Compound & Space group & System & Functional & avg. 1NN radial relaxation around the defect (+ outward, − inward) [Å] & Maximum atomic displacement in the host lattice [Å] \\
\hline
SnSi$_3$Ge$_4$ & No. 160 & neutral Ge vacancy (site 3 of 4), 32-atom host supercell & PBE & -0.556 & 2.280 \\
intermetallic LaPd$_2$Zn & No. 194 & neutral La vacancy, 32-atom host supercell & PBEsol & -0.072 & 0.394 \\
Ta$_3$NbTi$_2$C$_6$ (tantalum niobium titanium carbide) & No. 6 & neutral Ta vacancy (site 1 of 3), 24-atom host supercell & PBE & 0.047 & 0.064 \\
Bi$_2$O$_2$Te & No. 139 & neutral Te antisite on the Bi site, 25-atom host supercell & LDA & -0.119 & 0.124 \\
intermetallic WMoCuAl$_5$ & No. 123 & neutral Cu vacancy, 32-atom host supercell & PBEsol & -0.016 & 0.021 \\
CsGdCdTe$_3$ (cesium gadolinium cadmium telluride) & No. 63 & neutral Te vacancy (3-fold site), 36-atom host supercell & PBEsol & -0.158 & 0.782 \\
IrSn & P-3m1 & neutral Sn-on-Ir antisite, 36-atom cell & PBE & 0.106 & 0.207 \\
BaSrTi$_2$O$_6$ (barium strontium titanium oxide) & No. 160 & neutral Ti vacancy (site 2 of 2), 30-atom host supercell & PBEsol & 0.203 & 0.413 \\